Tb4FeGa12 (Im-3m) was studied in r²SCAN, where its Bader volume averaged over Tb sites equals 17.0 Å3, its Bader volume averaged over Fe sites equals 14.8 Å3 and its Bader volume averaged over Ga sites equals 19.2 Å3.